First-principles data

Q: What does DFT-r2SCAN give for AlGeRu$_{2}$ [Fm$\bar{3}$m, No. 225]?
A: The formation energy is -0.51 eV/atom.